Calculated properties

The (010) surface plane of Fe$_3$CoPtNi in Amm2 (3.7 Å thick) was studied in MACE-MPA-0 (machine-learned potential), where its surface energy γ equals 2.08 J/m2.

Within rSCAN, the (001) surface plane of θ-CuGa$_2$ (11.5 Å thick) (remark: doubtful: it includes the strain energy of another functional's geometry) is found to have a surface energy γ of 1.06 J/m2.